[r2SCAN+rVV10] atomic F adsorbed on hydroxylated monoclinic ZrO2(001), with 7.5 bridging OH per nm², coverage 0.93 per nm² (remark: a bond of the surface opens): shortest bond from adsorbate F to surface Zr = 2.16 Å